formula & space group & system & method & remark & result \\
\hline
ordered Zr$_{0.5}$Ti$_{0.5}$H & Pm & - & GGA-PBEsol & - & electronic density of states near the Fermi level (within about 0.4 eV) 0.640 states/eV per atom \\
Y$_{2}$Te$_{5}$ & P2$_{1}$/m & - & LDA & - & electronic density of states near the Fermi level (within about 0.4 eV) 0.229 states/eV per atom \\
MoReS2Te2 & Imm2 & - & GGA-PBE & - & electronic density of states near the Fermi level (within about 0.4 eV) 0.393 states/eV per atom \\
fcc ruthenium metal & - & substitutional Co, substituted fraction x = 1/27 & GGA-PBE & - & electronic density of states near the Fermi level (within about 0.4 eV) 1.102 states/eV per atom; spin polarisation near the Fermi level -2.17 % \\
TiVO$_{4}$ & P1 & neutral vanadium vacancy, periodic cell with 36 atoms & r²SCAN & doubtful & electronic density of states near the Fermi level (within about 0.4 eV) 0.100 states/eV per atom; spin polarisation near the Fermi level 73.37 % \\
ordered Si$_{2.5}$Sn$_{0.5}$C$_{2}$ & P1 & - & GFN1-xTB (tight binding) & - & electronic density of states near the Fermi level (within about 0.4 eV) 0.062 states/eV per atom \\
GeSi2C2Sn & P3m1 & - & GGA-PBEsol & - & electronic density of states near the Fermi level (within about 0.4 eV) 0.140 states/eV per atom \\
Ag3PdZn4 & R-3m & - & GGA-PBEsol & - & electronic density of states near the Fermi level (within about 0.4 eV) 0.268 states/eV per atom; enthalpy of mixing ΔH$_{mix}$ from the R$\bar{3}$m end members AgZn and PdZn -10.63 meV atom⁻¹ \\